DFT results

Compound	Space group	System	Functional	Remark	Result
4H-SiC	-	Si-on-C antisite defect paired with O incorporated on the C sublattice (SiC–OC), 4H polytype, charge +1, spin 1/2, on the hexagonal site of C and the quasi-cubic site of C, about Cs symmetry, nucleus: Si with 4 Si at 2.15 to 2.20 Å, part of the defect, 3.12 Å from the atom with the most spin	r2SCAN on HSE06 geometries	this charge is never the stable one	atomic spin population (Voronoi partitioning) 0.009 electrons
GaP	-	Ga monovacancy paired with O incorporated on the P sublattice (VGa–OP), charge 0, spin 1, about C3v symmetry, nucleus: Ga with 4 P at 2.36 to 2.37 Å, 4.6 Å from the atom with the most spin, mean of 6 alike	r2SCAN on HSE06 geometries	-	atomic spin population (Voronoi partitioning) -0.001 electrons
monoclinic HfO₂	P2₁/c	Hg incorporated on the Hf sublattice (HgHf), charge -1, spin 1/2, about C1 symmetry, nucleus: Hf with 7 O at 2.01 to 2.32 Å, 4.65 Å from the atom with the most spin	PBEsol on HSE06 geometries	-	atomic spin population (Voronoi partitioning) 0.004 electrons
theta-Al₂O₃	-	Si incorporated on the Al sublattice paired with Ga incorporated on the Al sublattice (SiAl–GaAl), charge 0, spin 1/2, on the Al site with 4 O at a mean 1.77 Å and the Al site with 4 O at a mean 1.77 Å, about C1 symmetry, nucleus: Si with 4 O at 1.66 to 1.72 Å, part of the defect and with the most spin	DD-PBE0 on HSE06 geometries	this charge is never the stable one	atomic spin population (Voronoi partitioning) 0.262 electrons
monoclinic ZrO2	P21/c	Cl on O's site next to Sr on Zr's site, charge -2, spin 1/2, on the O site with 3 Zr at a mean 2.09 Å, about C1 symmetry, nucleus: Zr with 6 O at 2.03 to 2.30 Å and 1 Cl at 2.49 Å, with the most spin	r2SCAN on HSE06 geometries	-	atomic spin population (Voronoi partitioning) 0.360 electrons
bixbyite In₂O₃	-	Zn incorporated on the In sublattice paired with Al incorporated on the In sublattice (ZnIn–AlIn), charge 0, spin 1/2, on the In site with 6 O at a mean 2.18 Å and the In site with 6 O at a mean 2.19 Å, about C1 symmetry, nucleus: In with 6 O at 2.13 to 2.27 Å, 4.89 Å from the atom with the most spin	HSE06	a lower, rearranged state exists	atomic spin population (Voronoi partitioning) 0.000 electrons; net s-electron spin within the atom's projector augmented-wave sphere -0.001 electrons; d-orbital spin population in the atom's PAW sphere 0.001 electrons
sinoite (Si₂N₂O)	-	P incorporated on the Si sublattice paired with F incorporated on the O sublattice (PSi–FO), charge -1, spin 1/2, about C1 symmetry, nucleus: Si with 1 O at 1.63 Å and 3 N at 1.71 to 1.75 Å, 3.09 Å from the atom with the most spin	r2SCAN on HSE06 geometries	this charge is never the stable one	atomic spin population (Voronoi partitioning) 0.022 electrons
anatase TiO₂	I4₁/amd	H at an interstitial site paired with Y incorporated on the Ti sublattice (Hᵢ–Y_Ti), charge +1, spin 1/2, about Cs symmetry, nucleus: O with 3 Ti at 1.92 to 2.00 Å, 2.67 Å from the atom with the most spin, mean of 2 alike	r2SCAN on HSE06 geometries	a lower, rearranged state exists	atomic spin population (Voronoi partitioning) 0.046 electrons
alpha-quartz SiO₂	-	S incorporated on the O sublattice paired with Al incorporated on the Si sublattice (SO–AlSi), charge +2, spin 1/2, about C1 symmetry, nucleus: S with 1 O at 1.58 Å and 1 Si at 2.35 Å, part of the defect and with the most spin	DD-PBE0 on HSE06 geometries	-	atomic spin population (Voronoi partitioning) 0.754 electrons
α-quartz GeO₂	-	Si incorporated on the Ge sublattice paired with Hf incorporated on the Ge sublattice (SiGe–HfGe), charge +1, spin 1/2, about C1 symmetry, nucleus: Si with 4 O at 1.59 to 1.69 Å, part of the defect, 1.69 Å from the atom with the most spin	DD-PBE0 on HSE06 geometries	HSE06, which gave the structure, may spread the hole too far	atomic spin population (Voronoi partitioning) -0.016 electrons
GaAs	-	Ga-on-As antisite defect paired with B incorporated on the Ga sublattice (GaAs–BGa), charge +1, spin 1/2, about Cs symmetry, nucleus: Ga with 1 B at 2.09 Å and 2 Ga at 2.57 Å, part of the defect and with the most spin	DD-PBE0 on HSE06 geometries	probably depends on the cell's size	atomic spin population (Voronoi partitioning) 0.205 electrons
beta-Si₃N₄	P6₃/m	Ag incorporated on the Si sublattice (AgSi), charge +1, spin 2, about Cs symmetry, nucleus: Si with 4 N at 1.71 to 1.76 Å, 1.76 Å from the atom with the most spin, the lower in axial coupling's size of 2 such	PBEsol on HSE06 geometries	the ground state is unsure	atomic spin population (Voronoi partitioning) 0.010 electrons